{"compound": "Al3PtTaTi(010) slab", "space_group": "Amm2", "system": "11.6 Å film", "method": "r2SCAN+SOC", "surface energy σ [J m-2]": 2.0}
{"compound": "CdPd(110) slab", "space_group": "P4/mmm", "system": "8.5 Å film", "method": "PET-OMat-S (machine-learned potential)", "surface energy σ [J m-2]": 0.9}
{"compound": "Ir2YP2(100) slab", "space_group": "P4/nmm", "system": "8.2 Å film", "method": "GGA-PBEsol", "surface energy σ [J m-2]": 1.5}
{"compound": "ordered Mg0.5Zn0.5Sc(110) slab", "space_group": "Fm-3m", "system": "7.3 Å film", "method": "BEEF-vdW", "surface energy σ [J m-2]": 1.2}
{"compound": "Al3Cu2(11-20) slab", "space_group": "P-3m1", "system": "4.1 Å film", "method": "LDA", "remark": "doubtful: it includes the strain energy of another functional's geometry", "surface energy σ [J m-2]": 1.4}
{"compound": "Ru5WSc4(101) slab", "space_group": "P4/mmm", "system": "12.3 Å film", "method": "r2SCAN+SOC", "remark": "doubtful: it includes the strain energy of another functional's geometry", "surface energy σ [J m-2]": 2.4}
{"compound": "OsK2Cs2O4(010) slab", "space_group": "C2/m", "system": "9.6 Å film", "method": "AM05", "remark": "doubtful: it includes the strain energy of another functional's geometry", "surface energy σ [J m-2]": 0.4}
{"compound": "TiGeO4", "space_group": "C2/m", "system": "(110) surface, 10.5 Å film", "method": "r²SCAN", "surface energy σ [J m-2]": 0.7}